Calculated properties

Task: estimate the DFT (r2SCAN) result for BaReO3 (Pm-3m).
Answer: DOS within ~0.4 eV of EF 0.559 states/eV per atom